trigonal HfZrTiN₃ (P3m1) by SCAN (remark: doubtful: it includes the strain energy of another functional's geometry) => enthalpy of formation -1.96 eV/atom
hcp Nb by MS2 => electronic DOS in a window of about ±0.2 eV centered on the Fermi energy 1.355 states/eV per atom, mean Fermi velocity ⟨v_F⟩ 4.808 10⁵ m/s
rock-salt ZrN (Fm-3m) by r2SCAN (remark: without LO-TO splitting) => highest Γ-point phonon frequency 484 cm^-1
tetragonal Fe₄Co₃Pt (P4/mmm) by PBEsol => electronic DOS in a window of about ±0.2 eV centered on the Fermi energy 0.913 states/eV per atom, spin polarization near E_F -65.68 %, maximum site-projected spin moment 2.833 μB